- N_O-H complex near the amorphous Al₂O₃/bixbyite In₂O₃(001) interface, in bixbyite In₂O₃, 0.1 Å from interface 1: TASK (remark: one site in one model; shallow levels aren't counted; the passivant doesn't stay bonded at the defect; includes a wider rearrangement of the stack) q_stable (EF = E_VBM of bixbyite In₂O₃) 4 e, thermodynamically stable charge state q at EF = Ec of bixbyite In₂O₃ 0.00 e